{"formula": "indium-doped cubic-phase ZnS (F-43m) (In on 1.56% of Zn sites, 4.0×10²⁰ In atoms per cm³)", "case": "periodic dopants in charge state q = 0, undoped lattice parameters from r2SCAN, w/o SOC", "xc": "LAK on r2SCAN geometries", "remark": "not checked against measurements", "calculated mean energy of the majority-spin impurity band in the gap (above the valence band edge) [eV]": 2.71, "calculated bottom of the majority-spin impurity band in the gap (above the valence band edge) [eV]": 2.56, "calculated top of the majority-spin impurity band in the gap (above the valence band edge) [eV]": 2.74, "filling of the majority-spin impurity band in the gap [%]": 100, "share on In of the majority-spin impurity band in the gap [%]": 43, "share on In's neighbors of the majority-spin impurity band in the gap [%]": 46}